DFT results

At the PBEsol + Boltzmann transport with a constant mean free path level, La3PbC [Pm-3m, #221] (r²SCAN geometry) (remark: the same calculation in r2SCAN missed its lab check) shows an ordinary weak-field Hall coefficient at 295 K (negative if electron-like) of -7.53 ×10⁻¹⁰ m³/C.
At the r2SCAN level, an O atom (bonded to 3 In and 1 Zn; 3.86 Å from the defect) at interstitial H (charge -1; as a hydroxyl; nearest metals Zn at 2.5 Å, Zn at 2.5 Å, Zn at 2.6 Å, In at 2.6 Å and In at 2.6 Å) in amorphous In-Zn oxide (In:Zn = 1:1) (remark: such values missed their lab check; a learned potential made the glass; metals trap two of the electrons, and in HSE06 such forms are almost never as stable as charge +1) shows a quadrupole coupling C_Q of ¹⁷O of 2.38 MHz and a field-gradient asymmetry η of 0.39.
According to PBEsol ΔSCF on r2SCAN+rVV10 geometries, a surface Zr atom (bonded to 6 O, and to O of the adsorbate; 1.5 Å below the adsorbate-free surface's top heavy atom) beside intact adsorbed acetic acid on hydroxylated monoclinic ZrO2(-111), with 4.5 bridging OH per nm² (coverage 0.75 per nm²) (remark: its lab check passed, but had no case like this; its calibration, in a metal, may not carry over; at best metastable, as a reacted form is lower; a bond of the surface opens; less sure for a transition metal in a compound) has a core-level Zr 3d5/2 binding energy (from the vacuum level of the adsorbate-free surface, calibrated to one measured line) of 185.89 eV.
According to rev-vdW-DF2, the reaction HCl* + O* → OH* + Cl* on Al/Rh-terminated RhAl(110) (remark: not checked against measurements) has a reaction energy (each species adsorbed separately) of -1.14 eV.
At the RPBE on r2SCAN geometries level, Na on Si's site in TaSi2 [P6222] (remark: not checked against measurements) shows a solution energy (against bulk Na and bulk Si) of 3.12 eV.
At the r2SCAN + defect scattering theory level, Fe on Si's site in MoSi2 [I4/mmm] (remark: not checked against measurements; only the initial slope, as a whole at.% may add far less; may not be converged with the cell's size; the functionals differ widely) shows a residual resistivity in the dilute limit (averaged over directions) of 29.6 μΩ cm per at.%, a residual resistivity in the dilute limit (along a) of 26.5 μΩ cm per at.% and a residual resistivity in the dilute limit (along c) of 35.8 μΩ cm per at.%.
According to transition-state theory on HSE06-D3(BJ)//r2SCAN+rVV10, the reaction O-H* + Ru(EtCp)2 → O-Ru(EtCp)* + EtCpH (Ru(EtCp)2 = bis(ethylcyclopentadienyl)ruthenium) at a full inhibitor layer of acetic acid (bound by AcOH + OH* → C2H3O2* + H2O; 3.4 per nm²) on native oxide of tungsten, modeled as amorphous WO3 with 4.1 OH per nm² (in-plane cell area 1.46 nm², pressure of the gas 10 Pa) (remark: not checked against measurements; from a constrained structure, not a true saddle; its electronic state is in doubt; one patch of a glass that a learned potential made; with estimated vibrations) has a log10 of the net rate per site in s⁻¹, ignoring competing reactions (150 °C) of -32.9, a log10 of the net rate per site in s⁻¹, ignoring competing reactions (250 °C) of -26.8 and a log10 of the net rate per site in s⁻¹, ignoring competing reactions (350 °C) of -22.7.
According to scalar-relativistic r2SCAN, an isolated pair of neutral S and La atoms (lowest electronic state found, the interaction energy over the bare nuclei's repulsion) (remark: not checked against measurements) has a screening function (0.6 Å apart) of 0.0413, a screening function (0.7 Å apart) of 0.0289, a screening function (0.8 Å apart) of 0.0212 and a screening function (0.9 Å apart) of 0.0161.
At the r2SCAN+rVV10//rev-vdW-DF2 level, chlorine adatom on boron-precovered ruthenium (0001) (23.6 × 10¹⁴ B atoms/cm²) (cell cross-section 1.02 nm^2) (remark: the same calculation in rev-vdW-DF2 missed its lab check on clean surfaces; the surface itself rearranges; the layer has a lower arrangement that the search missed; the search may have missed a lower arrangement of the layer) shows an adsorption energy (negative if bound) of -3.33 eV and a change in adsorption energy from the clean surface (positive if weaker) of 0.87 eV.
According to HSE06 on r2SCAN geometries, an O atom (bonded to 3 Ga; 2.73 Å from the defect) at an O vacancy holding one H (charge +1; as H on metal; the missing O was bonded to 1 In and 2 Ga; nearest metals Ga at 1.7 Å, Ga at 1.9 Å, In at 2.2 Å, Ga at 3.4 Å and In at 3.4 Å) in amorphous phase of In-Ga-Zn-O with 1:4:1 cation stoichiometry (remark: such values missed their lab check; a learned potential made the glass) has a quadrupole coupling C_Q of ¹⁷O of 6.21 MHz.
According to r2SCAN+rVV10//rev-vdW-DF2, an overlayer of CH on Si-terminated C54-phase TiSi2(111) (cell cross-section 1.36 nm^2) (remark: not checked against measurements; the surface itself rearranges; may be too high, as it was run without spin) has a mean formation energy per adsorbate (5.1 per nm², against CH4(g) and H2(g)) of 1.22 eV, a mean formation energy per adsorbate (8.8 per nm², against CH4(g) and H2(g)) of 1.37 eV, a mean formation energy per adsorbate (11.0 per nm², against CH4(g) and H2(g)) of 1.47 eV and a mean formation energy per adsorbate (11.7 per nm², against CH4(g) and H2(g)) of 1.60 eV.
At the HSE06 ΔSCF level, an O atom (bonded to 2 Ga at 1.87 to 1.89 Å, 1 Zn at 2.13 Å and 1 In at 2.48 Å; 2.8 Å from the defect's centre; 5.0 Å into the amorphous InGa3Zn2O8 from the interface) at an O vacancy (charge +2; 2.5 Å into the amorphous InGa3Zn2O8 from the interface) in a stack of non-crystalline HfO2 layer over a non-crystalline InGa3Zn2O8 underlayer (remark: atoms' shifts narrowly missed their lab check; one small model of the interface; includes a wider rearrangement of the stack) shows a core-level O 1s binding-energy shift (relative to the mean line inside the amorphous InGa3Zn2O8 without the defect) of 1.07 eV.
At the r2SCAN+rVV10 level, the band of the rock of CH3 bonded to Si (mixed with the antisymmetric Si-C stretch of CH3 bonded to Si; the 2nd highest in wavenumber of 3 such; 2 modes per cell) at the reacting site after the step O-H* + SiMe3(NMe2) → O-SiMe3* + HNMe2 on 2×1-reconstructed (100) face of silicon with each row consisting of identically oriented OH–Si–Si–H dimers (supercell cross-section 1.2 nm²) (remark: the product may have lower forms) shows a share of the named motion in the band of 61 %.
At the r2SCAN ΔSCF on r2SCAN+rVV10 geometries level, a surface Ti atom (bonded to 5 N, and to N of the adsorbate; 0.1 Å below the adsorbate-free surface's top heavy atom; one of 2 alike) beside intact adsorbed SiMe2(NMe2)2 on clean TiN(100) surface (surface coverage 0.86 nm⁻²) (remark: its lab check passed, but had no case like this; its calibration, in a metal, may not carry over; the hole is probably overscreened in this small cell) shows a core-level Ti 2p3/2 binding energy (from the Fermi level, calibrated to one measured line) of 454.88 eV.
According to r2SCAN, interstitial N in alpha-quartz SiO2 [P3_221, #154] (charge +1, C1 symmetry, local vibrational mode: the only one, mainly a stretch of O-N) (remark: its lab check passed, but had no case like this) has a harmonic wavenumber of 1596 cm-1, a harmonic wavenumber (¹⁵N in place of ¹⁴N at the defect's N) of 1568 cm-1 and a harmonic wavenumber (¹⁸O in place of ¹⁶O at an O 1.21 Å from the defect's N) of 1553 cm-1.
According to PBEsol, the O–vacancy complex (O_C–V_C) in 3C-SiC [F-43m, #216] (in the most stable geometry along its diffusion pathway) (remark: a rival form or path lies close; not checked against measurements) has a lowest principal value of the elastic dipole (positive if it expands the crystal) (charge +2, Fermi level at the valence band top) of -19.0 eV, a middle principal value of the elastic dipole (positive if it expands the crystal) (charge +2, Fermi level at the valence band top) of -7.0 eV and a highest principal value of the elastic dipole (positive if it expands the crystal) (charge +2, Fermi level at the valence band top) of 18.6 eV.
According to HSE06 + Boltzmann transport with a constant mean free path, Hg [R-3m, #166] (r²SCAN geometry) (remark: not checked against measurements; the lattice has imaginary phonons at 295 K in one or more functionals) has a transverse orbital magnetoresistance Δρ/ρ (averaged over three axes, with field times mean free path at 100 T nm) of 0.39 %, a transverse orbital magnetoresistance Δρ/ρ (averaged over three axes, with field times mean free path at 1000 T nm) of 19 %, a longitudinal orbital magnetoresistance Δρ/ρ (averaged over three axes, with field times mean free path at 100 T nm) of 0.29 % and a longitudinal orbital magnetoresistance Δρ/ρ (averaged over three axes, with field times mean free path at 1000 T nm) of 15 %.
According to HSE06+D3(BJ)//r2SCAN+rVV10, a cluster of 2 Sb atoms on a WSe2 monolayer (most stable configuration found, no reaction with the surface) (remark: the same calculation in r2SCAN+rVV10 missed its lab check) has a binding energy per atom against isolated adatoms (positive if bound) of 1.27 eV, an energy to detach one atom as an isolated adatom of 2.55 eV and a binding energy per atom against free atoms (positive if bound) of 1.77 eV.
According to rev-vdW-DF2, the reaction SiH2Cl2* → SiHCl2* + H* on Si-terminated Mo5Si3(110) (remark: this method missed its lab check; the barrier may be too low, as DFT didn't follow the whole path; it probably has a faster way to split) has an activation barrier from the adsorbed reactant of 0.00 eV and an energy of the transition state relative to the gas-phase reactant of -1.37 eV.
At the r2SCAN+rVV10 level, the reaction Si-H + H2O → Si-OH + H2 of one molecule with one Si-H bond in Si52N56H16 model of Si-rich a-SiN:H with 13% hydrogen content (at one 1.49 Å bond picked as typical, with the attacked Si bonded to 1 H, 1 N and 2 Si, and the leaving H to 1 Si, with the molecule beside it, before it reacts) (remark: the glass is a bond-switching model) shows a Bader charge of the attacked Si of 1.48 e, a Bader charge of the leaving H of -0.66 e, a Bader charge of the molecule's O of -1.27 e and a Bader charge of the transferred H of 0.63 e.
According to r2SCAN + transition-state theory with a kT/h prefactor, near-interface V_O, a-Al2O3 on bixbyite In2O3(001) (0.1 Å into the bixbyite In2O3 from interface 2, total charge +1, reaction: H in the O vacancy → the vacancy + H on a nearby anion) (remark: one path at one site in one model; may include a change elsewhere in the stack; not checked against measurements) has a log10 of the zero-point-corrected forward rate per second (at 125 °C) of -5.1, a log10 of the zero-point-corrected forward rate per second (at 400 °C) of 2.5, a log10 of the zero-point-corrected reverse rate per second (at 125 °C) of -8.7 and a log10 of the zero-point-corrected reverse rate per second (at 400 °C) of 0.4.
At the r2SCAN+rVV10 level, the 16-formula-unit cell of brookite TiO2 with 1 Zr substituted for Ti (fully relaxed, space group P1) (remark: not checked against measurements; the brookite cell's phonons weren't tested) shows a shortest lattice constant of 5.149 Å, a middle lattice constant of 5.463 Å, a longest lattice constant of 9.219 Å, a volume per formula unit of 32.41 Å³ and a largest displacement from an ideal site of 0.18 Å.
According to HSE06, Cr-for-Hf substitution in a freestanding 1T-phase HfSe2 monolayer (remark: the spin is unsure; may be a broken-symmetry spin state; a carrier spreads over the cell; such sites, shapes and spins missed their lab check) has a net spin moment (charge 0) of 2 μB.
According to PBEsol, the step along [011] on the (100) surface of Rh [Fm-3m] (unreconstructed, one layer high) (remark: not checked against measurements; fitted to a few narrow terraces) has a step-step repulsion coefficient A (in an energy per length of A/w² for terraces of width w) of 163 meV Å.
At the r2SCAN+rVV10 level, AlCl3 adsorbed on bare α-Al2O3(1-102) (coverage 0.82 per nm², intact) (remark: not checked against measurements; counts from the monomer, though the vapour can be largely dimers) shows an adsorption energy (negative if bound) of -3.64 eV.
According to r2SCAN on HSE06 geometries, a Ti-for-Sn substitution in rutile SnO2 [P4_2/mnm, #136] (charge +1, spin 1/2, about C2v symmetry, nucleus: Sn with 6 O at 2.02 to 2.20 Å, 2.2 Å from the atom with the most spin, mean of 2 alike) (remark: the isotropic part lacks core polarization) has an isotropic ¹¹⁹Sn hyperfine coupling a of 127 MHz and an axial ¹¹⁹Sn hyperfine coupling b (A∥ = a + 2b) of 5.57 MHz.
At the r2SCAN+rVV10 level, a w-AlN(0001) capacitor with IrO2-terminated SrIrO3(001) electrodes under short-circuit boundary conditions (8 cation planes thick, cubic perovskite SrIrO3 strained to fit the film, single domain, at the interface that the polarization points toward) (remark: not checked against measurements; an electrode reconstructed; an interface reacted) shows a distance from the film's outermost cations to the electrode's first plane of 2.09 Å, a buckling of the electrode's first plane of 3.74 Å, a Bader charge of the nearer half of the electrode of -8.79 e/nm², a mean Bader charge of the film's outermost N of -2.20 e and a greatest height of the film's N beyond its outermost cations of 2.73 Å.
At the PBE0-D3(BJ)//ωB97X-D3(BJ) level, the gas-phase dissociative electron attachment e⁻ + RhCp(CNMe) → RhCp + CNMe⁻ (as loosely held pieces) (CNMe: methyl isocyanide) (remark: not checked against measurements; a ground state's spin is unsure) shows a thermochemical threshold energy at 0 K of 2.31 eV.
According to HSE06 on r2SCAN geometries, GaAs (space group F-43m) doped with 6.9×10²⁰ cm⁻³ Te occupying 3.12% of the As sublattice (periodically repeated neutral dopants, lattice constants fixed at the undoped r2SCAN values, no SOC) (remark: not checked against measurements) has an energy of the conduction valley at L relative to the band edge (undoped host) of 0.411 eV and a change on doping in the energy of the conduction valley at L relative to the band edge of -0.025 eV.
According to r2SCAN-D4//ωB97X-D3(BJ), ion-pair production in the gas phase (e + SnF4(PH3) → PH3⁺ + SnF4⁻ + e) (remark: not checked against measurements) has a thermochemical threshold energy at 0 K of 7.76 eV.
At the harmonic transition-state theory on optB88-vdW//rev-vdW-DF2 level, the decomposition of adsorbed MoO(H2O)(NH2) to adsorbed MoO(NH2) and H2O over the Mo/N-terminated (001) surface of β-Mo2N (remark: the same calculation in rev-vdW-DF2 missed its lab check on barriers; the saddle is mainly another motion than the bond's breaking) shows a log10 of the forward rate constant in s⁻¹ (200 °C) of 10.0, a log10 of the forward rate constant in s⁻¹ (300 °C) of 10.6, a log10 of the forward rate constant in s⁻¹ (400 °C) of 11.0 and a log10 of the backward rate constant in s⁻¹ (300 °C, per site at unit coverages) of 9.4.
According to scalar-relativistic r2SCAN, the fluorine–iridium neutral-atom pair in isolation (lowest-energy electronic state found) has an energy of the next electron configuration found above the lowest (0.9 Å apart) of 0.85 eV, an energy of the next electron configuration found above the lowest (1.5 Å apart) of 0.78 eV and an energy of the next electron configuration found above the lowest (1.6 Å apart) of 0.38 eV.